crystal  space group  theory  Voigt–Reuss–Hill shear modulus [GPa]  Hill-averaged Young's modulus [GPa]  c11 [GPa]  c12 [GPa]  c13 [GPa]  c33 [GPa]
Mg3HgO4  P3m1  SevenNet-l3i5+D3(BJ) (machine-learned potential)  30.44  83.27  149.9  86.63  70.53  190.2